We ran r²SCAN on the substitutional Al-Ti pair (both on Ru sites) in elemental ruthenium [P63/mmc] (supercell with 96 lattice sites) and found that its Al-Ti distance (in the most stable configuration found) is 5.05 Å.